K₂Nb₂Si₃O₁₂ (P2₁3) by a learned potential, harmonic, on a structure that the potential relaxed and DFT didn't => lowest optical phonon at Γ (negative if imaginary) by a learned potential 37 cm⁻¹, highest phonon at Γ without the LO shift by a learned potential 1154 cm⁻¹, lowest phonon among the waves that double the cell (negative if imaginary) by a learned potential 30 cm⁻¹, most imaginary phonon (negative, or 0 if there is none) by a learned potential 0 cm⁻¹, top of the phonon spectrum by a learned potential 1158 cm⁻¹, mean phonon frequency by a learned potential 438 cm⁻¹
CaAu₂Ge₂ (I4/mmm), element: Ca by a learned potential, harmonic, on a structure that the potential relaxed and DFT didn't => lowest optical phonon at Γ (negative if imaginary) by a learned potential 20 cm⁻¹, highest phonon at Γ without the LO shift by a learned potential 257 cm⁻¹, lowest phonon among the waves that double the cell (negative if imaginary) by a learned potential 26 cm⁻¹, most imaginary phonon (negative, or 0 if there is none) by a learned potential 0 cm⁻¹, top of the phonon spectrum by a learned potential 260 cm⁻¹, mean phonon frequency by a learned potential 120 cm⁻¹
Ni2BeZn2 (I4/mmm), element: Be by a learned potential, harmonic, on a structure that the potential relaxed and DFT didn't => lowest optical phonon at Γ (negative if imaginary) by a learned potential 95 cm⁻¹, highest phonon at Γ without the LO shift by a learned potential 479 cm⁻¹, lowest phonon among the waves that double the cell (negative if imaginary) by a learned potential 50 cm⁻¹, most imaginary phonon (negative, or 0 if there is none) by a learned potential 0 cm⁻¹, top of the phonon spectrum by a learned potential 480 cm⁻¹, mean phonon frequency by a learned potential 230 cm⁻¹
Cs3AuTe2 (Cmcm), element: Cs by a learned potential, harmonic, on a structure that the potential relaxed and DFT didn't => lowest optical phonon at Γ (negative if imaginary) by a learned potential -5 cm⁻¹, highest phonon at Γ without the LO shift by a learned potential 210 cm⁻¹, lowest phonon among the waves that double the cell (negative if imaginary) by a learned potential -10 cm⁻¹, most imaginary phonon (negative, or 0 if there is none) by a learned potential -10 cm⁻¹, top of the phonon spectrum by a learned potential 214 cm⁻¹
KNaSO₄ (P3) by a learned potential, harmonic, on a structure that the potential relaxed and DFT didn't => lowest optical phonon at Γ (negative if imaginary) by a learned potential 54 cm⁻¹, highest phonon at Γ without the LO shift by a learned potential 1235 cm⁻¹, lowest phonon among the waves that double the cell (negative if imaginary) by a learned potential 14 cm⁻¹, most imaginary phonon (negative, or 0 if there is none) by a learned potential 0 cm⁻¹, top of the phonon spectrum by a learned potential 1277 cm⁻¹, mean phonon frequency by a learned potential 430 cm⁻¹
W₃Rh₁₂Te (P6̄m2), element: Te by a learned potential, harmonic, on a structure that the potential relaxed and DFT didn't => lowest optical phonon at Γ (negative if imaginary) by a learned potential 77 cm⁻¹, highest phonon at Γ without the LO shift by a learned potential 257 cm⁻¹, lowest phonon among the waves that double the cell (negative if imaginary) by a learned potential 45 cm⁻¹, most imaginary phonon (negative, or 0 if there is none) by a learned potential 0 cm⁻¹, top of the phonon spectrum by a learned potential 257 cm⁻¹, mean phonon frequency by a learned potential 168 cm⁻¹
NaYPt₂As₂ (P6₃/mmc) by a learned potential, harmonic, on a structure that the potential relaxed and DFT didn't => lowest optical phonon at Γ (negative if imaginary) by a learned potential 24 cm⁻¹, highest phonon at Γ without the LO shift by a learned potential 237 cm⁻¹, lowest phonon among the waves that double the cell (negative if imaginary) by a learned potential 16 cm⁻¹, most imaginary phonon (negative, or 0 if there is none) by a learned potential 0 cm⁻¹, top of the phonon spectrum by a learned potential 257 cm⁻¹, mean phonon frequency by a learned potential 131 cm⁻¹
Ti2CuH3 (P4/nmm), element: H by PET-MAD, harmonic (on a structure that the potential relaxed and DFT didn't) => lowest optical phonon at Γ (negative if imaginary) by a learned potential 97 cm⁻¹, highest phonon at Γ without the LO shift by a learned potential 1322 cm⁻¹, lowest phonon among the waves that double the cell (negative if imaginary) by a learned potential 34 cm⁻¹, most imaginary phonon (negative, or 0 if there is none) by a learned potential 0 cm⁻¹, top of the phonon spectrum by a learned potential 1332 cm⁻¹, mean phonon frequency by a learned potential 694 cm⁻¹
ordered Ba₀.₅Sr₀.₅HfO₃ (Cmcm) by a learned potential, harmonic, on a structure that the potential relaxed and DFT didn't => lowest optical phonon at Γ (negative if imaginary) by a learned potential 41 cm⁻¹, highest phonon at Γ without the LO shift by a learned potential 832 cm⁻¹, lowest phonon among the waves that double the cell (negative if imaginary) by a learned potential 57 cm⁻¹, most imaginary phonon (negative, or 0 if there is none) by a learned potential 0 cm⁻¹, top of the phonon spectrum by a learned potential 832 cm⁻¹, mean phonon frequency by a learned potential 294 cm⁻¹
LiBaSb (P6₃/mmc), element: Sb by a learned potential, harmonic, on a structure that the potential relaxed and DFT didn't => lowest optical phonon at Γ (negative if imaginary) by a learned potential 68 cm⁻¹, highest phonon at Γ without the LO shift by a learned potential 336 cm⁻¹, lowest phonon among the waves that double the cell (negative if imaginary) by a learned potential 34 cm⁻¹, most imaginary phonon (negative, or 0 if there is none) by a learned potential 0 cm⁻¹, top of the phonon spectrum by a learned potential 351 cm⁻¹, mean phonon frequency by a learned potential 154 cm⁻¹
Rh2BH (P63/mmc) by a learned potential, harmonic, on a structure that the potential relaxed and DFT didn't => lowest optical phonon at Γ (negative if imaginary) by a learned potential 46 cm⁻¹, highest phonon at Γ without the LO shift by a learned potential 755 cm⁻¹, lowest phonon among the waves that double the cell (negative if imaginary) by a learned potential 33 cm⁻¹, most imaginary phonon (negative, or 0 if there is none) by a learned potential 0 cm⁻¹, top of the phonon spectrum by a learned potential 755 cm⁻¹, mean phonon frequency by a learned potential 354 cm⁻¹
TeSeO4 (P21) by a learned potential, harmonic, on a structure that the potential relaxed and DFT didn't => lowest optical phonon at Γ (negative if imaginary) by a learned potential 42 cm⁻¹, highest phonon at Γ without the LO shift by a learned potential 951 cm⁻¹, lowest phonon among the waves that double the cell (negative if imaginary) by a learned potential 19 cm⁻¹, most imaginary phonon (negative, or 0 if there is none) by a learned potential 0 cm⁻¹, top of the phonon spectrum by a learned potential 979 cm⁻¹, mean phonon frequency by a learned potential 350 cm⁻¹
BaCd₂Tl₂ (I4/mmm), element: Ba by PET-MAD, harmonic (on a structure that the potential relaxed and DFT didn't) => lowest optical phonon at Γ (negative if imaginary) by a learned potential 30 cm⁻¹, highest phonon at Γ without the LO shift by a learned potential 112 cm⁻¹, lowest phonon among the waves that double the cell (negative if imaginary) by a learned potential 26 cm⁻¹, most imaginary phonon (negative, or 0 if there is none) by a learned potential 0 cm⁻¹, top of the phonon spectrum by a learned potential 127 cm⁻¹, mean phonon frequency by a learned potential 74 cm⁻¹
RbKSiO₃ (P2₁) by a learned potential, harmonic, on a structure that the potential relaxed and DFT didn't => lowest optical phonon at Γ (negative if imaginary) by a learned potential 37 cm⁻¹, highest phonon at Γ without the LO shift by a learned potential 1009 cm⁻¹, lowest phonon among the waves that double the cell (negative if imaginary) by a learned potential 18 cm⁻¹, most imaginary phonon (negative, or 0 if there is none) by a learned potential -15 cm⁻¹, top of the phonon spectrum by a learned potential 1079 cm⁻¹
MgRuGe (P4/nmm) by PET-OMAD, harmonic (on a structure that the potential relaxed and DFT didn't) => lowest optical phonon at Γ (negative if imaginary) by a learned potential 127 cm⁻¹, highest phonon at Γ without the LO shift by a learned potential 272 cm⁻¹, lowest phonon among the waves that double the cell (negative if imaginary) by a learned potential 38 cm⁻¹, most imaginary phonon (negative, or 0 if there is none) by a learned potential 0 cm⁻¹, top of the phonon spectrum by a learned potential 293 cm⁻¹, mean phonon frequency by a learned potential 187 cm⁻¹
Na₂SrSnSe₄ (Fmm2) by a learned potential, harmonic, on a structure that the potential relaxed and DFT didn't => lowest optical phonon at Γ (negative if imaginary) by a learned potential 55 cm⁻¹, highest phonon at Γ without the LO shift by a learned potential 247 cm⁻¹, lowest phonon among the waves that double the cell (negative if imaginary) by a learned potential -13 cm⁻¹, most imaginary phonon (negative, or 0 if there is none) by a learned potential -13 cm⁻¹, top of the phonon spectrum by a learned potential 266 cm⁻¹